{"formula": "SiO2 film on the Si(001) substrate in model 2", "case": "Si atom (bonded to 3 Si at 2.27 to 2.30 Å; 0.0 Å from the defect's centre; 1.3 Å into the Si from the interface) at a Si dangling bond (backed by three Si, a centre of the Pb family) (charge 0; spin moment 1 μB; 1.3 Å into the Si from the interface) in a stack", "xc": "HSE06", "remark": "one small model of the interface", "ground-state IAO charge of Si [e]": -0.11}
{"formula": "HfO2/SiO2/(001) Si heterostructure", "case": "Si atom (bonded to 2 O at 1.62 to 1.65 Å and 2 Si at 2.38 to 2.40 Å; 0.3 Å into the Si from the Si/SiO2 interface at the channel's lower face) in a stack", "xc": "HSE06", "remark": "one small model of the interface", "ground-state IAO charge of Si [e]": 1.08}
{"formula": "SiO2-capped Si0.75Ge0.25(110) pseudomorphically strained to silicon", "case": "Si atom (bonded to 4 O at 1.59 to 1.81 Å; 3.1 Å from the defect's centre; 5.0 Å into the amorphous SiO2 from the interface) at a Si dangling bond (backed by three O) (charge +1; 4.0 Å into the amorphous SiO2 from the interface) in a stack", "xc": "HSE06", "remark": "one small model of the interface; atoms move off their sites", "ground-state IAO charge of Si [e]": 1.83}